A (0001)-oriented surface of MnHgTeO₆ (P3̄1c) was studied in r²SCAN+U, where its E_ads (H₂O, metal/metalloid ion site) equals -1.11 eV, its E_ads (NH₃, metal/metalloid ion site) equals -1.63 eV and its adsorption energy difference (H₂O minus NH₃) at a metal or metalloid cation site equals 0.52 eV. A (010)-oriented surface of Fe₂SiO₄ (Pnma) (on: cation) was studied in r²SCAN+U, where its E_ads (H₂O, metal/metalloid ion site) equals -0.97 eV, its E_ads (NH₃, metal/metalloid ion site) equals -1.21 eV and its adsorption energy difference (H₂O minus NH₃) at a metal or metalloid cation site equals 0.24 eV. Within r²SCAN+U, a (110)-oriented surface of Ti₂Si₂O₇ (C2/m) is found to have an E_ads (H₂O, metal/metalloid ion site) of -1.06 eV, an E_ads (NH₃, metal/metalloid ion site) of -1.16 eV and an adsorption energy difference (H₂O minus NH₃) at a metal or metalloid cation site of 0.10 eV. A (010)-oriented surface of CrCuO₄ (Cmcm) (on: cation) was studied in r²SCAN+U, where its E_ads (H₂O, metal/metalloid ion site) equals -0.76 eV, its E_ads (NH₃, metal/metalloid ion site) equals -0.94 eV and its adsorption energy difference (H₂O minus NH₃) at a metal or metalloid cation site equals 0.18 eV. A (0001)-oriented surface of HfCdO₃ (R3̄) (on: cation) was studied in DFT-r2SCAN, where its E_ads (H₂O, metal/metalloid ion site) equals -0.84 eV, its E_ads (NH₃, metal/metalloid ion site) equals -0.99 eV and its adsorption energy difference (H₂O minus NH₃) at a metal or metalloid cation site equals 0.15 eV. The (100) surface of LiCu3Zr2O6 (C2/m) (on: cation) was studied in DFT-r2SCAN, where its E_ads (H₂O, metal/metalloid ion site) equals -0.92 eV, its E_ads (NH₃, metal/metalloid ion site) equals -1.09 eV and its adsorption energy difference (H₂O minus NH₃) at a metal or metalloid cation site equals 0.16 eV. A (001)-oriented surface of MoVZn₂RbO₈ (P1̄) was studied in DFT-r2SCAN, where its E_ads (H₂O, metal/metalloid ion site) equals -0.78 eV, its E_ads (NH₃, metal/metalloid ion site) equals -0.57 eV and its adsorption energy difference (H₂O minus NH₃) at a metal or metalloid cation site equals -0.21 eV. Within DFT-r2SCAN, a (001)-oriented surface of Nb₃CuO₈ (P2₁/c) (on: cation) (remark: with the H2O split) is found to have an E_ads (H₂O, metal/metalloid ion site) of -1.23 eV and an adsorption energy difference (CO minus H₂O) at a metal or metalloid cation site of 0.08 eV. Within DFT-r2SCAN, a (0001)-oriented surface of PdGeTeO₆ (P312) (on: cation) is found to have an E_ads (H₂O, metal/metalloid ion site) of -1.21 eV, an E_ads (NH₃, metal/metalloid ion site) of -1.52 eV and an adsorption energy difference (H₂O minus NH₃) at a metal or metalloid cation site of 0.32 eV. Within r²SCAN+U, a (0001)-oriented surface of PtNiO₃ (R3̄) (on: cation) is found to have an E_ads (H₂O, metal/metalloid ion site) of -0.89 eV, an E_ads (NH₃, metal/metalloid ion site) of -1.08 eV and an adsorption energy difference (H₂O minus NH₃) at a metal or metalloid cation site of 0.19 eV. Within r²SCAN+U, the (001) surface of CuMn3O7 (P-1) (on: cation) is found to have an E_ads (H₂O, metal/metalloid ion site) of -1.00 eV, an E_ads (NH₃, metal/metalloid ion site) of -1.34 eV and an adsorption energy difference (H₂O minus NH₃) at a metal or metalloid cation site of 0.34 eV. Within r²SCAN+U, a (112̄0)-oriented surface of PdMnTeO₆ (P312) (on: cation) (remark: with the H2O split) is found to have an E_ads (H₂O, metal/metalloid ion site) of -1.93 eV and an adsorption energy difference (H₂O minus NH₃) at a metal or metalloid cation site of -0.28 eV. Within DFT-r2SCAN, a (311̄)-oriented surface of monoclinic BiBaO₃ (C2/m) (remark: with the H2O split) is found to have an E_ads (H₂O, metal/metalloid ion site) of -1.48 eV. Within r²SCAN+U, a (201)-oriented surface of brannerite-type V₂ZnO₆ (on: cation) is found to have an E_ads (H₂O, metal/metalloid ion site) of -1.09 eV, an E_ads (NH₃, metal/metalloid ion site) of -1.20 eV and an adsorption energy difference (H₂O minus NH₃) at a metal or metalloid cation site of 0.10 eV. Within DFT-r2SCAN, a (001)-oriented surface of WTiO₅ (P4/n) (on: cation) is found to have an E_ads (H₂O, metal/metalloid ion site) of -0.64 eV, an E_ads (NH₃, metal/metalloid ion site) of -0.70 eV and an adsorption energy difference (H₂O minus NH₃) at a metal or metalloid cation site of 0.06 eV. Within r²SCAN+U, a (110)-oriented surface of TiO₂ (C2/m) (on: cation) is found to have an E_ads (H₂O, metal/metalloid ion site) of -0.91 eV, an E_ads (NH₃, metal/metalloid ion site) of -1.18 eV and an adsorption energy difference (H₂O minus NH₃) at a metal or metalloid cation site of 0.26 eV.